{"formula": "trigonal TlErCr₂O₈", "sg": "P3̄m1", "xc": "HSE06", "remark": "4f levels left out", "calculated band gap [eV]": 3.85}
{"formula": "CsYMnCl6", "sg": "P312", "xc": "r2SCAN+U+rVV10", "electrons per atom (filled shells, Cs 5p)": 6.0, "band centre from the valence band top (filled shells, Cs 5p) [eV]": -6.51, "electrons per atom (filled shells, Y 4d)": 1.6, "electrons per atom (filled shells, Mn 3d)": 5.2, "band centre from the valence band top (filled shells, Mn 3d) [eV]": -2.53, "electrons per atom (filled shells, Cl 3p)": 5.6}
{"formula": "rhombohedral Y₈Sn₃Te₄S", "sg": "R3̄m", "xc": "r2SCAN+rVV10", "mean interband ε2 from 800 to 2500 nm": 7.5}
{"formula": "tetragonal Sc₃MgZn₄", "sg": "I4/mmm", "xc": "r2SCAN", "wavelength (dip in reflectance) [nm]": 700, "reflectance (dip in reflectance) [%]": 45}